Simulation summary

| compound | case | method | remark | ⁶⁹Ga quadrupolar coupling constant CQ [MHz] | local spin population from Voronoi analysis [electrons] |
|---|---|---|---|---|---|
| alpha-GaN | P(N)-H(i), charge 0, spin 1/2, about Cs symmetry, nucleus: Ga with 3 N at 1.93 Å and 1 P at 2.22 Å, 2.51 Å from the atom with the most spin, mean of 2 alike | PBEsol on HSE06 geometries | this charge is never the stable one | 4.41 | 0.018 |
| beta-Ga2O3 | Ni(Ga), charge -1, spin 1, on the Ga site with 6 O at a mean 2.00 Å, about Cs symmetry, nucleus: Ga with 6 O at 1.90 to 2.12 Å, 3.02 Å from the atom with the most spin, mean of 2 alike | PBEsol on HSE06 geometries | - | -7.18 | 0.000 |